Within DFT (PBEsol), the band of the symmetric Si-O stretch of O bonded to two Si (mixed with the symmetric Si-O stretch of O bonded to C and Si; skeletal bend at Si bonded to four O; one mode per cell) at the reacting site after the step O-H* + Si(nPr)(OMe)3 → O-Si(OMe)3* + C3H8 on α-cristobalite SiO2(101) surface with 4.9 single silanol groups per nm² (1.6 nm² cell) (remark: the product may have lower forms) is found to have an average bond length for the stretching mode of 1.622 Å.